First-principles data

## free-standing (100) film of 6 cation layers cut from body-centred tetragonal (P42/mnm) AlN, 5.3 x 5.3 x 3.1 Å reference cell for hkl, uncovered surfaces
one-shot HSE06 on r2SCAN+rVV10 orbitals and geometries results
remark: not checked against measurements
surface energy γ (mean of both faces): 1.67 J m⁻²
excess energy over wurtzite bulk (P63mc): 350.3 meV per cation
energy of the crystal that it was cut from relative to the bulk wurtzite (P63mc) phase: 66.6 meV per cation

## W (110), bare, MoOF4 adsorbed on a full inhibitor layer of acetic acid (bound by AcOH → C2H3O2* + ½ H2; 7.4 per nm²), less one molecule per cell,, supercell area 1.48 nm², p_gas = 10 Pa
transition-state theory on optB88-vdW//r2SCAN+rVV10 results
remark: not checked against measurements; the inhibitors move aside, over an unknown barrier; with estimated vibrations
log10 of the equilibrium site occupancy (fraction of sites) by the intact molecule at 400 °C, neglecting reactions: -5.5

## CO2 adsorbed on hydroxylated m-HfO2(-111), 2.3 terminal + 2.3 bridging OH nm⁻², molecularly adsorbed at 0.76 per nm²
RPBE-D3//r2SCAN+rVV10 results
remark: not checked against measurements; at best metastable, as a reacted form is lower in r2SCAN+rVV10
adsorption energy, negative when adsorption is favourable: -0.17 eV

## wurtzite GaN (P63mc), F on N's site, net spin 0 μB at charge +2 and 1 μB at charge +1
DFT (r2SCAN) results
remark: one charge is never the lowest (negative U)
configuration-coordinate difference ΔQ between the q = +2 and q = +1 equilibrium geometries: 3.25 amu^½ Å
maximum ionic displacement between the +2 and +1 charge states: 0.63 angstrom

## a-InGaZnO (In:Ga:Zn = 5:1:6), O atom (bonded to 2 In and 2 Zn; 2.87 Å from the defect) at interstitial H (charge -1; as H on metal; nearest metals In at 1.8 Å, Zn at 2.2 Å, Zn at 2.5 Å, Zn at 3.2 Å and In at 3.3 Å)
HSE06 on r2SCAN geometries results
remark: such values missed their lab check; a learned potential made the glass; usually not the lowest form at this charge; the sign means little, as η is near 1
¹⁷O QCC (C_Q): 3.31 MHz

## restructured bare (0001)-oriented beta-Si3N4 surface after exchanging 5.3 × 10¹⁴ N atoms/cm² for 3 F apiece, lateral cell area of 1.50 nm²
HSE06//r2SCAN+rVV10 results
remark: a rebuilt layer, which a real surface needn't reach
valence band maximum of the slab's upper half relative to vacuum: -8.92 eV
lowest unoccupied state in the upper half of the slab, referenced to the vacuum level: -2.18 eV

## HfN (Fm-3m, #225), sheared along [110] on (001), cell otherwise free to relax
DFT (r2SCAN) results
shear force per unit deformed area at 21% shear strain: 27.4 GPa
shear force per unit deformed area at 24.5% shear strain: 29.8 GPa
shear force per unit deformed area at 28% shear strain: 30.8 GPa
shear force per unit deformed area at 31.5% shear strain: 30.1 GPa

## Si, interstitial vanadium, defect density 1e20 cm-3, +2 charge state, 3 unpaired spins, electron-phonon scattering not included
r2SCAN + T-matrix and Boltzmann transport results
remark: this method missed its lab check on dopants that give free carriers; leaves out scattering by the defect's spin or reorientation
κL (300 K, massless defect, IFC perturbation only): 120 W/mK

## reaction Rh(acac)(cod)* + H* → Rh(cod)* + Hacac* on Rh(111) precovered with 10.2 H per nm², 1.57 nm² cell, Hacac: acetylacetone (enol), acac: acetylacetonate, cod: 1,5-cyclooctadiene
rev-vdW-DF2 results
remark: the barrier may be too low, as DFT didn't follow the whole path; DFT didn't follow the whole path
rhodium-oxygen distance in the activated complex (bond being broken): 2.18 angstrom
TS O···H distance (bond formation): 1.27 angstrom
modulus of the imaginary harmonic frequency of the transition structure on a rigid slab: 1080 1/cm
net charge on the adsorbate at the saddle point (Bader partitioning): 0.07 e
ZPE correction to the forward barrier: -0.09 eV

## gaseous SnH⁻, triplet, anion of: tin monohydride
ωB97X-D3(BJ) results
Hirshfeld charge of the tin atom: -0.79 e
Hirshfeld charge of the hydrogen atom: -0.21 e
Hirshfeld spin population on the Sn atom: 1.95
Hirshfeld spin population on the H atom: 0.05

## defect pyrochlore phase of BaZrO3, fully relaxed
DFT (LDA) results
remark: not checked against measurements; the defect-pyrochlore cell's phonons weren't tested
energy above the perovskite phase: 1485.8 meV per formula unit

## the gas-phase protolysis TiF4 + (CH3)2NNH2 → Ti(CH3N(CH3)NH)F3 + HF
PW6B95-D3(BJ)//ωB97X-D3(BJ) results
remark: the same calculation in ωB97M-V missed its lab check on activation energies; the saddle lies below the separated products
H(TS) − H(separated reactants) at 298 K on the singlet (S = 0) surface: 21.5 kJ mol⁻¹